We ran r²SCAN on the (110) facet of VRu2Zn (Fm-3m) (4.2 Å film) and found that its mean nearest-neighbor separation is 2.365 Å, its height difference between the highest and lowest nuclei in the film is 2.655 Å and its minimum distance between any two atoms is 2.281 Å. We ran HSE06 on SnGe2SiSe7S (P1) and found that its calculated electronic band gap is 2.75 eV.